First-principles data

1. hydroxylated (101) surface of α-cristobalite SiO2, 4.9 OH nm⁻², all single silanols, reaction O-Co(C5H5)* + H2S → O-Co(SH)* + CpH (co-reactant's ligand exchange; following O-H* + CoCp2 → O-Co(C5H5)* + CpH; the grafted Co is bonded to one O and one OH of the surface), 1.63 nm² surface cell: rev-vdW-DF2//r2SCAN+rVV10 (remark: not checked against measurements; the reference surface isn't in its lowest form) energy cost of desorbing the gaseous product from the surface 1.51 eV